Compound, Space group, Method, Remark, Hole mass (harmonic mean over directions) [m_e]
orthorhombic Pb2Zn3S2Se3, Imm2, TASK, doubtful, 0.658